First-principles data

amorphous Al2O3 with 7.2 OH per nm², reaction [CHO2]* + MoCl5 → Cl* + [CHO2]MoCl4* at a full inhibitor layer of HCOOH (bound by HCOOH + OH* → CHO2* + H2O; 4.5 per nm²), less one molecule per cell,, 1.11 nm² cell / r²SCAN+rVV10 (remark: one patch of a glass that a learned potential made; the slab has a lower form) / reacting Mo-O distance at the transition state 2.24 Å / reacting Cl-Al distance at the transition state 2.23 Å / reacting Mo-Cl distance at the transition state 3.69 Å